Relaxed structures from a DFT study of an ordered monolayer of the amine C6H7N (R-NH2 → RNH2*, R = phenyl) on bare Co(0001)

They can include metastable forms, forms that only their symmetry keeps from distorting, and reference structures, such as a clean host or a free molecule. Many lattices were held, and may come from another functional. Learned potentials proposed many of the starting structures, and made any amorphous part.

A slab (12 C, 40 Co, 14 H and 2 N atoms, net moment 65.4 μB), relaxed in rev-vdW-DF2 with the first 20 atoms held:
68
Lattice="1.2316 10.6666 0 -4.9267 0 0 0 0 30" pbc="T T F"
Co -2.463 1.422 1
Co 0 1.422 1
Co -3.695 3.555 1
Co -1.232 3.555 1
Co -2.463 5.689 1
Co 0 5.689 1
Co -3.695 7.822 1
Co -1.232 7.822 1
Co -2.463 9.955 1
Co 0 9.955 1
Co -3.695 0.711 3.001
Co -1.232 0.711 3.001
Co -2.463 2.844 3.001
Co 0 2.844 3.001
Co -3.695 4.978 3.001
Co -1.232 4.978 3.001
Co -2.463 7.111 3.001
Co 0 7.111 3.001
Co -3.695 9.244 3.001
Co -1.232 9.244 3.001
Co -2.477 1.416 5.015
Co -0.009 1.437 5.039
Co -3.719 3.554 5.026
Co -1.218 3.553 5.029
Co -2.466 5.709 5.044
Co 0.001 5.707 5.008
Co -1.246 7.819 5.042
Co -2.475 9.964 5.043
Co 0.016 9.956 5.046
Co -3.673 7.842 5.081
Co -2.489 2.903 6.901
Co -3.719 4.976 6.921
Co -1.221 4.97 6.93
Co -0.002 7.106 6.947
Co -1.224 9.231 6.926
Co -3.703 0.73 6.964
Co -1.292 0.747 6.952
Co 0.018 2.845 7.13
Co -2.441 7.072 7.122
Co -3.672 9.257 7.067
H -1.508 1.099 8.717
C -0.419 1.458 8.78
N -3.597 9.774 9.136
C -0.27 2.835 9.219
H -1.159 3.473 9.235
H -2.915 5.58 9.229
H 0.317 9.645 9.25
C -4.464 0.471 9.371
N -2.649 6.566 9.354
H -3.523 7.078 9.533
H -1.242 8.737 9.833
H -3.102 9.137 9.766
C -4.111 3.17 10.078
C -3.454 0.836 10.249
H -4.033 4.202 10.429
C -1.682 6.718 10.393
C -3.258 2.2 10.574
C -1.036 7.949 10.565
H -2.844 0.07 10.737
H -1.832 4.687 11.111
C -1.343 5.656 11.241
H -2.455 2.464 11.266
C -0.12 8.138 11.603
H 0.35 9.116 11.748
C -0.395 5.832 12.251
C 0.211 7.076 12.449
H -0.138 4.99 12.897
H -3.986 7.214 13.249

A slab (6 C, 24 Co, 7 H and 1 N atoms, net moment 38.6 μB), relaxed in rev-vdW-DF2 with the first 12 atoms held:
38
Lattice="-1.2317 6.3999 0 -4.9267 0 0 0 0 30" pbc="T T F"
Co -4.927 1.422 1
Co -2.463 1.422 1
Co -3.695 3.555 1
Co -1.232 3.555 1
Co -4.927 5.689 1
Co -2.463 5.689 1
Co -3.695 0.711 3.001
Co -1.232 0.711 3.001
Co -4.927 2.844 3.001
Co -2.463 2.844 3.001
Co -3.695 4.978 3.001
Co -1.232 4.978 3.001
Co -2.469 1.404 5.042
Co -3.698 3.555 5.005
Co -1.213 3.565 5.032
Co -4.928 5.711 5.03
Co -2.445 5.686 5.019
Co -4.911 1.431 5.072
Co -2.455 2.856 6.9
Co -3.695 4.981 6.889
Co -1.256 0.693 6.96
Co -4.912 2.885 6.998
Co -1.228 4.989 7
Co -3.711 0.719 7.158
H -1.255 0.577 8.716
C -0.157 0.223 8.78
N -4.695 2.631 8.984
C -4.161 1.294 9.149
H -0.686 2.727 9.439
H -4.081 3.351 9.379
H -2.116 4.68 9.455
C -1.29 5.394 9.546
C -3.17 1.066 10.148
H -2.538 1.908 10.458
C -5.239 5.223 10.515
C -4.302 6.246 10.792
H -5.239 4.325 11.141
H -3.545 6.1 11.565
